HSE06 on r2SCAN geometries predicts that an O atom (bonded to 1 In and 3 Zn; 2.74 Å from the defect) at an O vacancy with one H 2.3 Å away (charge -1; as H on metal; the missing O was bonded to 1 In and 4 Zn; the metals nearest to the vacant site are Zn at 1.5 Å, Zn at 1.7 Å, Zn at 2.0 Å, Zn at 2.4 Å and In at 2.4 Å) in non-crystalline In-Zn oxide of metal composition In:Zn = 1:5 (remark: such values missed their lab check; a learned potential made the glass; it may ionize in a larger cell; metals trap two of the electrons, and in HSE06 such forms are almost never as stable as charge +1) has an electric quadrupole coupling constant C_Q of the O-17 nucleus of 1.85 MHz.
LAK on r2SCAN geometries predicts that an O atom (bonded to 2 In, 1 Ga and 1 Zn; 2.74 Å from the defect) at an O vacancy (charge +2; the missing O was bonded to 2 In and 2 Ga; nearest metals In at 2.2 Å, Ga at 2.3 Å, Ga at 2.4 Å, In at 2.7 Å and Ga at 3.3 Å) in glassy InGaZnO4 (remark: such values missed their lab check; a learned potential made the glass) has an electric quadrupole coupling constant C_Q of the O-17 nucleus of 1.22 MHz.
DFT (r2SCAN) gives an O atom (bonded to 3 In and 1 Zn; 3.67 Å from the defect) at an O vacancy (charge +2; the missing O was bonded to 3 In; nearest metals In at 1.8 Å, In at 2.4 Å, In at 2.5 Å, In at 3.2 Å and In at 3.3 Å) in amorphous phase of In-Ga-Zn-O with 10:1:1 cation stoichiometry (remark: such values missed their lab check; a learned potential made the glass) an electric quadrupole coupling constant C_Q of the O-17 nucleus of 3.60 MHz and an electric field gradient asymmetry parameter of 0.10.
HSE06 on r2SCAN geometries predicts that an O atom (bonded to 1 In, 1 Ga and 1 Zn at 1.83 to 2.18 Å) in amorphous phase of In-Ga-Zn-O with 2:3:1 cation stoichiometry (no defects, quench #6) (remark: such values missed their lab check; a learned potential made the glass) has an electric quadrupole coupling constant C_Q of the O-17 nucleus of 6.16 MHz.